Calculated properties

Task: estimate the r²SCAN result for the K_i defect in diamond cubic Si (charge state +1).
Answer: K self-force constant (same in all directions) 13.3 eV/Å²